DFT results

In3GaTe2S2 (F222, No. 22) was studied in r2SCAN meta-GGA, where its formation energy equals -0.38 eV per atom. Within HSE06 hybrid DFT, AlSiGe2C3N (Pm, No. 6) is found to have a formation energy of -0.16 eV per atom. Within optPBE-vdW, Rh2Mg3 (P-3m1, No. 164) (remark: doubtful: it includes the strain energy of another functional's geometry) is found to have a formation energy of -0.34 eV per atom. Within LAK, RuWO5 (Amm2, No. 38) (remark: doubtful: it includes the strain energy of another functional's geometry) is found to have a formation energy of -1.80 eV per atom. Ni3Rh3Al2 (Pmmm, No. 47) was studied in r2SCAN meta-GGA, where its formation energy equals -0.50 eV per atom. Ti3NbC2N2 (R-3m, No. 166) was studied in N12, where its formation energy equals -1.19 eV per atom. Within SevenNet-0 (machine-learned potential), Pd3Pb4 (C2/m, No. 12) is found to have a formation energy of -0.24 eV per atom. Within HSE06 hybrid DFT, Hg2Mg4SeTe5 (P3m1, No. 156) is found to have a formation energy of -0.83 eV per atom. Al7Bi3As2Sb2 (R3m, No. 160) was studied in PET-MAD-S 1.6 (machine-learned potential), where its formation energy equals -0.20 eV per atom. PbSn4MgSe6 (P2/m, No. 10) was studied in MS-PBEl, where its formation energy equals -0.49 eV per atom. Fe2TeSeS2 (Pm) was studied in rMS-RPBEl, where its formation energy equals -0.22 eV per atom. Within SevenNet-0 (machine-learned potential), CuZn7 (Fm-3m, No. 225) is found to have a formation energy of -0.03 eV per atom. Within SevenNet-0 (machine-learned potential), HfMn2Sb2 (I4/mmm, No. 139) is found to have a formation energy of -0.02 eV per atom. NaNbS2 (P-6m2, No. 187) was studied in GGA-PBEsol, where its formation energy equals -1.31 eV per atom. Within r2SCAN meta-GGA, KRhCl6 (R-3, No. 148) is found to have a formation energy of -0.92 eV per atom. Within LAK, Ti4FeRh (P4/mmm, No. 123) (remark: doubtful: it includes the strain energy of another functional's geometry) is found to have a formation energy of -0.27 eV per atom.